Computed values

RPA+ on HSE06's orbitals gives Fe migration by the interstitial mechanism in MoS2 (bulk 2H, charge 0, unpaired electrons: 2) (remark: By the program's test, r2SCAN's top is a crossing of two electronic states, and not a smooth saddle; In r2SCAN, at the highest saddle, 1.0 electrons are in levels that lie above the host's conduction edge or under 0.15 eV below it, so they may be the host's, and the defect may not hold this charge there; In earlier runs, with structures that HSE06 relaxed itself, its barrier was 0.41 eV, so r2SCAN's may not suit this or the later methods; HSE06's gap at that k-point is only 0.38 eV in one structure, and the RPA is unsure at small gaps; The program warned of gap_may_close; this method missed its lab check) a ΔE_m for migration in the (0 0 1) plane of 0.37 eV. r2SCAN meta-GGA predicts that a self-trapped electron polaron in KO13P4Ta (P2_12_12_1) has a trapping energy E_trap of 0.95 eV, a level position below the CBM of 1.98 eV, a lattice distortion energy of 1.03 eV and a hopping energy barrier E_hop of 0.33 eV. HSE06 hybrid DFT predicts that Ge2SeSnTe2 (Cmc2_1) has a calculated band gap energy E_g of the free-standing monolayer of 2.01 eV. r2SCAN meta-GGA predicts that a nearest-neighbor Sc_{Ga}–Cd_{Ga} pair in gallium nitride (GaN) has a ΔE relative to the closest pair (lowest found, q = -1, d = 4.5 Å) of 0.04 eV. r2SCAN with HSE06 band edges predicts that In on Cd's site in CdZn2S3 (Cc) (in the growth that favours it most) (remark: further charges may be stable) has a ΔE_f(q = +1) with the Fermi energy at the VBM of -1.65 eV and a ΔE_f(q = -1) with the Fermi energy at the VBM of 4.04 eV. HSE06 hybrid DFT predicts that a (101)-oriented AlO8RuSr4 surface (Cmmm) (AlO8RuSr4-terminated, with AlO8RuSr4 beneath, from the bulk band edges) has a CBM depth below vacuum of 2.70 eV. r2SCAN+rVV10 with HSE06 band edges predicts that a V_{S} center in S3SeW2 (Pm) (site 1b at 0.33 0.5 0.24) has a number of unpaired spins in charge state 0 of 0.00 and a number of unpaired spins in charge state -1 of 1. HSE06 hybrid DFT gives a (010)-oriented InMg2N4Sb surface (Pmn2_1) (Mg2N2-terminated, with InSbN beneath, from the bulk band edges) a CBM depth below vacuum of 3.50 eV. r2SCAN+rVV10 gives a (01-1)-oriented KC6O3NH2Cl2 surface (P-1) (terminated by half a plane of Cl, with H beneath) a shift of the outer Cl atoms toward the vacuum, relative to the slab midplane of 0.05 Å. HSE06 hybrid DFT gives a nearest-neighbor P_{Si}–Al_{Si} pair in zircon-type hafnium silicate a (1+/0) charge transition level above the VBM of 0.41 eV and a (1+/0) charge transition level below the CBM of 6.83 eV. r2SCAN+rVV10 predicts that BiTeSe (C2/m) has a monolayer electron affinity of 3.58 eV, a layer thickness z_max − z_min from atomic coordinates of 2.75 Å, a basal spacing of the crystal of 5.64 Å and a minimum interatomic separation between neighbouring layers of 3.33 Å. HSE06 hybrid DFT predicts that a nearest-neighbor V_{Ga}–S_{O} pair in β-gallium oxide (C2/m) (remark: S_O–v_Ga(+3) can rearrange into a lower defect; S_O–v_Ga can rearrange into a lower defect) has a (3+/0) charge transition level above the VBM of 2.53 eV and a (3+/0) charge transition level below the CBM of 1.65 eV.